DFT results

Measurements on NiCo (Fm-3m) find an ordered moment of 1.8 μB (for Co, neutron diffraction) and a saturation moment per atom of 1.2 μB (extrapolated to 0 K and infinite field, magnetic induction). We ran r2SCAN on rhombohedral NiCo (space group R-3m, No. 166) and found that its maximum atomic magnetic moment μ$_{max}$ is 1.97 μ_B, its J$_{s}$ is 1.41 T, its spin polarization ratio at the Fermi energy (absolute value) is 74 % and its min(E$_{non}$-FM) − E$_{FM}$ is 94 meV per magnetic atom. We ran r2SCAN on orthorhombic TlCe (space group Pmmm, No. 47) (remark: the magnetic order is undecided) and found that its maximum atomic magnetic moment μ$_{max}$ is 1.20 μ_B, its J$_{s}$ is 0.00 T, its spin polarization ratio at the Fermi energy (absolute value) is 0.0 % and its min(E$_{non}$-FM) − E$_{FM}$ is -1 meV per magnetic atom.